Simulation summary

We ran MACE-MPA-0 (machine-learned potential) on a neutral Si antisite on the Ir site in iridium cobalt silicide IrCo3Si4 in No. 146 (32-atom cell, μi = μi(pure element)) and found that its E_form is 3.3 eV.
We ran PBEsol+D3(BJ) on a neutral Al antisite on the Ca site in C15 Al2Ca (Al-rich limit, 24-atom supercell) (remark: doubtful: it includes the strain energy of another functional's geometry) and found that its E_form is 1.0 eV.
We ran DFT-LDA on a neutral Sn vacancy in ordered Sn0.5Ge0.25Si0.25O2 in No. 65 (24-atom cell, μi = μi(pure element)) (remark: doubtful: it includes the strain energy of another functional's geometry) and found that its E_form is 11.3 eV.
We ran PET-OMat-S (machine-learned potential) on a neutral Ge antisite on the Mg site in ordered Mg0.5Zn0.5Si0.5Ge0.5O3 in No. 146 (40-atom cell, μi = μi(pure element)) and found that its E_form is 5.1 eV.
When a neutral Al vacancy (4-fold site) in Al3S4 in Fd-3m (56-atom cell, Al-rich) is calculated with PET-MAD-S 1.6 (machine-learned potential), the E_form is -3.8 eV.
When a neutral I-on-Bi antisite (3-fold site) in β-BiI in C2/m (24-atom cell, Bi-rich) is calculated with PBE+D3(BJ) (remark: doubtful), the E_form is 1.3 eV.
When a neutral Pt antisite on the Si site (4-fold site) in platinum silicide Pt2Si3 in No. 194 (Pt-rich limit, 30-atom supercell) is calculated with GGA-PBEsol, the E_form is -0.4 eV.
We ran GGA-PBEsol on a neutral Ge vacancy (site 6 of 9) in Ge9Sn in R3m (30-atom cell, Sn-rich) (remark: doubtful) and found that its E_form is 2.5 eV.
We ran GGA-PBEsol on a neutral Si antisite on the Sn site in ordered Sn0.25Ge0.125Si0.625 in No. 35 (32-atom cell, μi = μi(pure element)) and found that its E_form is -0.2 eV.
We ran PBEsol+D3 on a neutral O vacancy (site 5 of 6) in alpha-Bi2SeO5 (32-atom cell, μi = μi(pure element)) (remark: doubtful: it includes the strain energy of another functional's geometry) and found that its E_form is 2.0 eV.
When a neutral Mg interstitial in MgScAlO4 in R3m (under +0.5% of biaxial strain in the (0001) plane (on the ordered crystal's own axes), 28-atom cell, from the pure elements) is calculated with PET-OMat-S (machine-learned potential), the E_form is 4.5 eV.
We ran MACE-MPA-0 (machine-learned potential) on a neutral Ru vacancy (site 1 of 2) in WMoRu6 in P-6m2 (24-atom cell, from the pure elements) and found that its E_form is 2.8 eV.
We ran PET-OMat-S (machine-learned potential) on a neutral Al vacancy (11-fold site) in intermetallic Pd2Al3 in No. 12 (Al-rich chemical potentials, 30 atoms per supercell, biaxial ε∥ = -1.5% in (11-20)) and found that its E_form is 2.1 eV.
We ran PET-OMAD-S (machine-learned potential) on a neutral Ge vacancy (next to 2 Ge, 3 Si, 2 Ta and 3 W) in ordered TaWGe1.5Si2.5 in No. 6 (24-atom cell, μi = μi(pure element)) and found that its E_form is 1.9 eV.
We ran MACE-MPA-0 (machine-learned potential) on a neutral Zr-on-Hg antisite in Zr3Hg in Pm-3n (32-atom cell, Hg-rich) and found that its E_form is 1.4 eV.
When a neutral single vacancy in hcp iridium (36-atom cell, μi = μi(pure element)) is calculated with MACE-MPA-0 (machine-learned potential), the E_form is 1.4 eV. As measured, Ir (Fm-3m) has a vacancy formation energy of 1.97 eV.